crystal  symmetry  functional  volume [Å³/atom]
Ba4PbO5  I4/m  rSCAN  20.4
Cs2NiF5  P4/mmm  r2SCAN  20.8
Ta2CSeTe  P3m1  BEEF-vdW  19.1
Ti3VSe8  P-3m1  r2SCAN+rVV10  21.7